Computed values

compound & system & functional & remark & net areal density of Ru atoms added per cycle at 200 °C [atoms/nm²] & net areal density of Ru atoms added per cycle at 300 °C [atoms/nm²] & net areal density of Ru atoms added per cycle at 400 °C [atoms/nm²] \\
\hline
thermal atomic layer deposition of ruthenium on the Ru(0001) surface with Ru(tmm)(CO)3 followed by O3 and then H2 & doses: 10 Pa for 2 s then 100 Pa for 10 s then 100 Pa for 10 s, with 5 s purges, tmm: trimethylenemethane & a mean-field microkinetic model on r2SCAN+rVV10//rev-vdW-DF2 (worse than guessing on published processes) & this model missed its lab check; the model has no sink for the precursor's carbon, so any that stays limits growth; self-limited growth & 3.7 & 3.9 & 3.9 \\